DFT results

* β-Si3N4 (P63/m), Fe_Si defect, charge -1, spin 5/2, about Cs symmetry, nucleus: N with 2 Si at 1.68 Å and 1 Fe at 1.89 Å, 1.89 Å from the atom with the most spin, mean of 2 alike: HSE06 spin-up minus spin-down p occupation in the atom's PAW sphere 0.091 electrons